First-principles data

We ran DFT-r2SCAN on IIn₄O₄P (C2/m) and found that its min. P–1NN distance is 2.635 Å and its longest P–neighbour distance in the first coordination sphere is 2.635 Å.
When Al₂As₃GaInP (Pm) is calculated with DFT-PBEsol, the min. P–1NN distance is 2.363 Å and the longest P–neighbour distance in the first coordination sphere is 2.544 Å.
When indium gallium aluminum phosphide (InGaAlP₃) (Cm) is calculated with DFT-PBE, the min. P–1NN distance is 2.376 Å and the longest P–neighbour distance in the first coordination sphere is 2.577 Å.
When PSe₃Sn (P2₁/c) is calculated with DFT-PBE, the min. P–1NN distance is 2.204 Å and the longest P–neighbour distance in the first coordination sphere is 2.262 Å.